V2SnBaO8 (C2/m, #12)
functional: DFT-r2SCAN
net magnetic moment: 0.00 μB/atom

SrZn2O3 (Cmc21)
functional: DFT-PBEsol
net magnetic moment: 0.00 μB/atom

Ca2NH (R-3m, #166), gap: HSE06, wavelength: 589, thickness: 500
functional: r2SCAN with independent particles and HSE06's gap
electronic permittivity by independent particles: 4.64

Fe2B3 (P6_3/mmc, #194), compare: mixture
functional: DFT-PBE
volume in PBE: 7.87 Å³ per atom
formation energy in PBE: -0.248 eV per atom

Ta3MgC4 (Pm-3m, #221)
functional: r2SCAN with the coupling to phonons
Sommerfeld coefficient γ in r2SCAN: 7.29 mJ/(mol K²)

W2Ir3Zn (P-6m2)
functional: DFT-PBEsol
resistivity at 300 K of a square wire 8 nm wide: 13.1 μΩ cm

B2 ScPt (Pm-3m), wavelength: 633, thickness: 10
functional: DFT-PBE
least plasma energy over polarisations: 7.09 eV
width of the clear window above the lowest plasmon: 0.00 eV
reflectance at 633 nm: 61 %
plasmonic quality −ε1/ε2 at 633 nm: 0.83
lightness L*: 73
redness a*: 9

ScNi4In (F-43m)
functional: DFT-r2SCAN
volume: 13.3 Å³/atom

In4Te7Cl2 (P2/m, #10)
functional: r2SCAN+rVV10
density: 5.34 g/cm³
cohesive energy: 2.93 eV/atom

Tl6CaSr (P4/mmm, #123)
functional: PBEsol, quasi-harmonic to first order
mean linear thermal expansion at 300 K by PBEsol: 30.9 10⁻⁶/K
mean Grüneisen parameter at 300 K by PBEsol: 2.26
thermal pressure coefficient at 300 K by PBEsol: 3.35 MPa/K

KLiHfTe3 (Cmcm)
functional: DFT-r2SCAN
density: 5.54 g/cm³
energy above competing phases: 15 meV/atom
cohesive energy: 3.74 eV/atom

PrMgNi4 (F-43m)
functional: DFT-r2SCAN
volume: 14.6 Å³/atom